DFT results

clean Mo(110), HfCl4 adsorbed on a full inhibitor layer of (dimethylamino)trimethylsilane (bound by SiMe3(NMe2) → SiC5H14N* + ½ H2; 2.0 per nm²), less one molecule per cell,, 1.54 nm² cell / transition-state theory on r²SCAN+rVV10 (remark: not checked against measurements; with estimated vibrations) / Arrhenius activation energy for molecular desorption (250 °C): 3.32 eV / log10 of the pre-exponential for desorption of the adsorbed molecule without reaction, in s⁻¹, at 250 °C: 17.1 / common logarithm of k_des in s⁻¹ for the molecularly adsorbed species leaving intact at 150 °C: -22.5 / common logarithm of k_des in s⁻¹ for the molecularly adsorbed species leaving intact at 250 °C: -14.9 / common logarithm of k_des in s⁻¹ for the molecularly adsorbed species leaving intact at 350 °C: -9.8
clean W(110), bis(tert-butylimido)bis(dimethylamido)molybdenum adsorbed, 1.48 nm² cell / transition-state theory on r²SCAN+rVV10 / Arrhenius activation energy for molecular desorption (250 °C): 5.58 eV / log10 of the pre-exponential for desorption of the adsorbed molecule without reaction, in s⁻¹, at 250 °C: 24.5 / common logarithm of k_des in s⁻¹ for the molecularly adsorbed species leaving intact at 150 °C: -42.0 / common logarithm of k_des in s⁻¹ for the molecularly adsorbed species leaving intact at 250 °C: -29.3 / common logarithm of k_des in s⁻¹ for the molecularly adsorbed species leaving intact at 350 °C: -20.7 / common logarithm of k_des in s⁻¹ for the molecularly adsorbed species leaving intact at 450 °C: -14.5
TiN (100), bare, MoO2Cl2 adsorbed on a full inhibitor layer of butylamine (bound by BuNH2 → C4H10N* + ½ H2; 5.6 per nm²), 1.78 nm² cell / transition-state theory on r²SCAN+rVV10 (remark: not checked against measurements; it binds more strongly between the inhibitors; with estimated vibrations) / Arrhenius activation energy for molecular desorption (400 °C): 0.51 eV / log10 of the pre-exponential for desorption of the adsorbed molecule without reaction, in s⁻¹, at 400 °C: 16.4 / common logarithm of k_des in s⁻¹ for the molecularly adsorbed species leaving intact at 250 °C: 11.5 / common logarithm of k_des in s⁻¹ for the molecularly adsorbed species leaving intact at 400 °C: 12.6
non-crystalline HfO₂ with 6.7 surface OH groups per square nanometer, iodoethane adsorbed, 1.19 nm² cell / transition-state theory on HSE06-D3(BJ)//r²SCAN+rVV10 (remark: not checked against measurements; one patch of a glass that a learned potential made) / Arrhenius activation energy for molecular desorption (250 °C): 0.92 eV / common logarithm of k_des in s⁻¹ for the molecularly adsorbed species leaving intact at 150 °C: 5.3 / common logarithm of k_des in s⁻¹ for the molecularly adsorbed species leaving intact at 250 °C: 7.4 / common logarithm of k_des in s⁻¹ for the molecularly adsorbed species leaving intact at 350 °C: 8.8 / common logarithm of k_des in s⁻¹ for the molecularly adsorbed species leaving intact at 450 °C: 9.8
amorphous Si3N4 with 4.3 NH2 and 4.3 NH per nm², Si2H6 adsorbed, 1.16 nm² cell / transition-state theory on r²SCAN+rVV10 (remark: not checked against measurements; one patch of a glass that a learned potential made; the slab has a lower form) / Arrhenius activation energy for molecular desorption (250 °C): 0.38 eV / log10 of the pre-exponential for desorption of the adsorbed molecule without reaction, in s⁻¹, at 250 °C: 15.9 / common logarithm of k_des in s⁻¹ for the molecularly adsorbed species leaving intact at 150 °C: 11.4 / common logarithm of k_des in s⁻¹ for the molecularly adsorbed species leaving intact at 250 °C: 12.3 / common logarithm of k_des in s⁻¹ for the molecularly adsorbed species leaving intact at 350 °C: 12.8
amorphous SiO2 with 4.1 OH per nm², (cyclopentadienyl)tris(dimethylamido)hafnium adsorbed on a full inhibitor layer of butyltrihydroxysilane (bound by Si(nBu)(OH)3 + H* → SiC4H11O2* + H2O; 2.8 per nm²), 1.45 nm² cell / transition-state theory on rev-vdW-DF2//r²SCAN+rVV10 (remark: not checked against measurements; one patch of a glass that a learned potential made; the slab has a lower form; with estimated vibrations) / Arrhenius activation energy for molecular desorption (250 °C): 0.76 eV / common logarithm of k_des in s⁻¹ for the molecularly adsorbed species leaving intact at 150 °C: 10.0 / common logarithm of k_des in s⁻¹ for the molecularly adsorbed species leaving intact at 250 °C: 11.8 / common logarithm of k_des in s⁻¹ for the molecularly adsorbed species leaving intact at 350 °C: 12.9
bare Ru(0001), (cyclopentadienyl)tris(dimethylamido)hafnium adsorbed on a full inhibitor layer of benzenethiol (bound by PhSH → C6H5* + S* + ½ H2; 1.9 per nm²), 1.57 nm² cell / transition-state theory on r²SCAN+rVV10 (remark: not checked against measurements; with estimated vibrations) / Arrhenius activation energy for molecular desorption (250 °C): 0.84 eV / log10 of the pre-exponential for desorption of the adsorbed molecule without reaction, in s⁻¹, at 250 °C: 19.1 / common logarithm of k_des in s⁻¹ for the molecularly adsorbed species leaving intact at 150 °C: 9.1 / common logarithm of k_des in s⁻¹ for the molecularly adsorbed species leaving intact at 250 °C: 11.0 / common logarithm of k_des in s⁻¹ for the molecularly adsorbed species leaving intact at 350 °C: 12.3
amorphous Al2O3 with 7.2 OH per nm², MoOCl4 adsorbed on a full inhibitor layer of bis(dimethylamino)dimethylsilane (bound by SiMe2(NMe2)2 + H* → SiC4H12N* + C2H7N; 1.8 per nm²), 1.11 nm² cell / transition-state theory on optB88-vdW//r²SCAN+rVV10 (remark: not checked against measurements; one patch of a glass that a learned potential made; the slab has a lower form; with estimated vibrations) / Arrhenius activation energy for molecular desorption (400 °C): 0.77 eV / common logarithm of k_des in s⁻¹ for the molecularly adsorbed species leaving intact at 250 °C: 9.1 / common logarithm of k_des in s⁻¹ for the molecularly adsorbed species leaving intact at 400 °C: 10.8 / common logarithm of k_des in s⁻¹ for the molecularly adsorbed species leaving intact at 550 °C: 11.9
amorphous Ta2O5 with 4.7 OH per nm², MoCl5 adsorbed on a full inhibitor layer of acetylacetone (enol) (bound by Hacac + OH* → C5H7O2* + H2O; 3.1 per nm²), 1.27 nm² cell / transition-state theory on optB88-vdW//r²SCAN+rVV10 (remark: not checked against measurements; one patch of a glass that a learned potential made; the slab has a lower form; with estimated vibrations) / Arrhenius activation energy for molecular desorption (400 °C): 1.02 eV / common logarithm of k_des in s⁻¹ for the molecularly adsorbed species leaving intact at 250 °C: 7.1 / common logarithm of k_des in s⁻¹ for the molecularly adsorbed species leaving intact at 400 °C: 9.3 / common logarithm of k_des in s⁻¹ for the molecularly adsorbed species leaving intact at 550 °C: 10.7
amorphous MoO₃ with 4.1 OH/nm² (model of the native oxide on Mo), bis(ethylcyclopentadienyl)ruthenium adsorbed, 1.46 nm² cell / transition-state theory on rev-vdW-DF2//r²SCAN+rVV10 (remark: not checked against measurements; an electron probably moves on adsorption; its electronic state is in doubt; one patch of a glass that a learned potential made; the adsorbed molecule is an ion) / Arrhenius activation energy for molecular desorption (250 °C): 1.05 eV / common logarithm of k_des in s⁻¹ for the molecularly adsorbed species leaving intact at 150 °C: 4.2 / common logarithm of k_des in s⁻¹ for the molecularly adsorbed species leaving intact at 250 °C: 6.6 / common logarithm of k_des in s⁻¹ for the molecularly adsorbed species leaving intact at 350 °C: 8.2 / common logarithm of k_des in s⁻¹ for the molecularly adsorbed species leaving intact at 450 °C: 9.3
non-crystalline TiO₂ with 4.1 surface OH groups per square nanometer, tricarbonyl(cycloheptatriene)molybdenum adsorbed, 1.46 nm² cell / transition-state theory on rev-vdW-DF2//r²SCAN+rVV10 (remark: not checked against measurements; one patch of a glass that a learned potential made) / Arrhenius activation energy for molecular desorption (250 °C): 0.76 eV / common logarithm of k_des in s⁻¹ for the molecularly adsorbed species leaving intact at 150 °C: 9.2 / common logarithm of k_des in s⁻¹ for the molecularly adsorbed species leaving intact at 250 °C: 11.0 / common logarithm of k_des in s⁻¹ for the molecularly adsorbed species leaving intact at 350 °C: 12.2 / common logarithm of k_des in s⁻¹ for the molecularly adsorbed species leaving intact at 450 °C: 13.0
hydroxylated monoclinic ZrO2(-111), with 4.5 bridging OH per nm², HfCl4 adsorbed on a full inhibitor layer of ethanol (bound by EtOH + OH* → C2H5O* + H2O; 4.5 per nm²), less one molecule per cell,, 1.33 nm² cell / transition-state theory on rev-vdW-DF2//r²SCAN+rVV10 (remark: not checked against measurements; with estimated vibrations) / Arrhenius activation energy for molecular desorption (250 °C): 2.24 eV / common logarithm of k_des in s⁻¹ for the molecularly adsorbed species leaving intact at 150 °C: -9.4 / common logarithm of k_des in s⁻¹ for the molecularly adsorbed species leaving intact at 250 °C: -4.3 / common logarithm of k_des in s⁻¹ for the molecularly adsorbed species leaving intact at 350 °C: -0.9